Simulation summary

formula  space group  method  remark  result
cubic Rh$_3$V  Pm$\bar{3}$m  r2SCAN with spin–orbit coupling  not checked against measurements  squared Drude plasma energy 31.3 eV²
reaction Rh(C2H4)2Cp(g) + 9/2 N2H4(g) → Rh(s) + 9 HCN(g) + 11 H2(g)  -  CCSD(T) with measured sublimation enthalpies  -  enthalpy of reaction at 298 K 5.43 eV